First-principles data

Formula; Symmetry; Theory; Result
VMn2; #139; GGA-PBEsol; E_form -0.08 eV per atom
BaTi2PdAs4; P-1; r²SCAN+rVV10; mean atomic volume 21.2 Å³ per atom